First-principles data

Within r²SCAN+D3(BJ)-ATM, Y2InCu3O6 (yttrium indium copper oxide) [C2/m, no. 12] (remark: doubtful) is found to have a direction-averaged hole mass mh (harmonic mean) of 2.619 m_e. the Nb-Au-In compound NbAuIn2 [P4/mmm, no. 123] was studied in r2SCAN, where its calculated VBM–CBM gap equals 0.00 eV.